Simulation summary

| crystal | system | theory | remark | result |
|---|---|---|---|---|
| α-cristobalite SiO2(101) with 4.9 Q³ silanols/nm² | C atom (in C4H9AlO; bonded to H, O and 2 C) of the adsorbed product of the step O-AlMe(OiPr)* + H → O-Al(OiPr)(CH2)* + H2 (earlier: AlMe2(OiPr) monomer binds at O-H and loses Me as CH4), coverage 0.61 per nm² | r2SCAN ΔSCF on r2SCAN+rVV10 geometries | its lab check passed, but had no case like this; the product may have lower forms | core-level C 1s binding energy (from the vacuum level of the adsorbate-free surface, calibrated to one measured line) 291.75 eV |
| clean Ru(0001) surface | C atom (bonded to H, 2 C and Mo; one of 5 alike) of intact adsorbed Mo(C6H6)2, coverage 0.99 per nm² | r2SCAN ΔSCF on r2SCAN+rVV10 geometries | its lab check passed, but had no case like this; partly dissociated, with a bond stretched by over 18%; at best metastable, as a reacted form is lower | core-level C 1s binding energy (from the Fermi level, calibrated to one measured line) 284.61 eV |